Task: estimate the transition-state theory on optB88-vdW//r²SCAN+rVV10 result for the reaction O-H* + MoO2Cl2 → O-MoO2Cl* + HCl at a full inhibitor layer of acetylacetone (enol) (bound by Hacac + OH* → C5H7O2* + H2O; 3.3 per nm²), less one molecule per cell, on a-HfO2 with an OH site density of 6.7 sites/nm² (1.19 nm² cell, gas at 10 Pa) (remark: not checked against measurements; from a constrained structure, not a true saddle; one patch of a glass that a learned potential made; the products lie above the transition state; with estimated vibrations).
Answer: log₁₀ of the net reaction rate per surface site (s⁻¹) at 250 °C, side reactions ignored 4.2, log₁₀ of the net reaction rate per surface site (s⁻¹) at 400 °C, side reactions ignored 4.0 and log₁₀ of the net reaction rate per surface site (s⁻¹) at 550 °C, side reactions ignored 3.8

Q: What does HSE06 on r²SCAN geometries give for a Zn atom (bonded to 4 O; 3.93 Å from the defect) at interstitial H (charge -1; as H on metal; nearest metals Zn at 1.5 Å, Zn at 1.9 Å, Zn at 2.3 Å, In at 2.7 Å and Zn at 3.3 Å) in amorphous In-Ga-Zn oxide (In:Ga:Zn = 2:1:2) (remark: such values missed their lab check; a learned potential made the glass; usually not the lowest form at this charge; includes a lasting rearrangement of the glass)?
A: The QCC C_Q for Zn-67 is -11.1 MHz.

Task: estimate the r²SCAN + spin-orbit coupling result for La2Zn17 (R-3m) (r2SCAN structure).
Answer: mean Fermi velocity vF 7.28 ×10⁵ m/s

Task: estimate the RPBE//r²SCAN+rVV10 result for the etch step (*Si)2(*SiH)SiH + HCl(g) → (*Si)2SiHCl + *SiH2 (HCl breaking the Si-Si dimer bond; doped with As; As in place of a subsurface Si, two bonds from the site) on H-terminated Si(100)-(2×1) (one H per dimer atom) (1.18 nm² cell) (remark: r2SCAN+rVV10 missed its lab check on barriers; a state is metallic, and so sensitive to the k-mesh; for very heavy doping, and the dopant's effect is uncertain by about 0.1 eV).
Answer: Ea (from the adsorbed state) 1.29 eV, energy of the transition state with respect to the infinitely separated reactants 1.36 eV, reverse activation barrier 1.67 eV and overall reaction barrier, taken as the greatest climb from any state to one after it 1.36 eV

Q: What does ωB97M-V//ωB97X-D3(BJ) give for the gas-phase dissociation Sn(iPr)(NMe2)2⁻ → Sn(iPr)(NMe2)⁻ + NMe2 (remark: not checked against measurements)?
A: The fragmentation energy at 0 K is 2.56 eV.

Task: estimate the DFT (PBEsol) result for Al-Hf divacancy in Al3Hf (I4/mmm) (D022 structure) (remark: the same calculation in r2SCAN missed its lab check on diffusion in compounds; a lower path may exist).
Answer: migration energy Em (∥ c) 2.18 eV and Ea of diffusion along [001], formation energy included, stoichiometric material at 300 °C 6.04 eV

Q: What does DFT-LDA give for Hf0.5Zr0.5O2 (polar orthorhombic Pca2₁) doped with Bi on 18.8% of the cation sublattice and charge-balanced by vacancies on 4.69% of O sites (stress-free, one quasi-random Hf13Zr13Bi6O61 cell) (remark: not checked against measurements; the polar phase is strongly distorted)?
A: The orientationally averaged ε∞ is 5.66.

Q: What does r²SCAN + spin-orbit coupling give for Pt3LiB (P-62m) (r2SCAN structure)?
A: The mean Fermi velocity vF is 6.58 ×10⁵ m/s.